Within PBEsol, SnSi2Ge3 (space group P3m1) (-0.5% uniaxial strain along [1-100]) is found to have a volume of 23.6 Å³ per atom.
Ni5Ge2Si3 (space group P4/mmm) was studied in SevenNet-0 (machine-learned potential) (remark: doubtful: it relaxed to a cell whose proportions differ from the given one's by over 8%), where its bulk modulus equals 151 GPa.
MnCoAs (space group P4/nmm) (under biaxial strain of +2% in the (001) plane, other dimensions fixed) was studied in PBEsol, where its largest spin moment on one atom equals 3.066 μB and its mean in-plane stress, positive in tension equals 6.182 GPa.
Within vdW-DF, NaCuHBr2 (space group Pmmm) (at 5 GPa) is found to have a volume of 18.2 Å³ per atom.
Eu2BO3I (space group P2_1/c) was studied in PBE+U, where its lattice constant a equals 4.505 Å, its lattice constant b equals 9.483 Å, its lattice constant c equals 13.08 Å and its β of the conventional cell equals 100.3 °.
Within PBE, WTiO4 (space group Cmmm) is found to have a bulk modulus of 234 GPa.
Hf3Zr (space group Pmm2) ((010)-plane biaxial strain: -2.4%) was studied in PET-OMat-S (machine-learned potential), where its volume equals 21.9 Å³ per atom.
AgInPBr (space group P2/m) was studied in PBEsol, where its formation energy equals -0.19 eV per atom.
Experiment gives unstrained CaPd2As2 (ThCr2Si2 type, collapsed tetragonal, I4/mmm) a band gap of 0 eV (a metal, no gap). CaPd2As2 (space group I4/mmm) ((001)-plane biaxial strain: +3%) was studied in LDA, where its theoretical band gap equals 0.00 eV.
Within LDA, GaAl2BN4 (space group P3m1) (remark: doubtful: it includes the strain energy of another functional's geometry) is found to have a formation energy of -1.22 eV per atom.
Hg3Zn3SeTe5 (space group P3m1) was studied in r2SCAN, where its density equals 6.766 g/cm³, its mean distance to the nearest neighbour equals 2.678 Å, its lattice constant a equals 4.421 Å, its lattice constant c equals 21.97 Å and its mean distance from the Se site to its 4 nearest neighbours equals 2.637 Å.
TaVO5 (space group Pmc2_1) was studied in PBE, where its formation energy equals -2.49 eV per atom.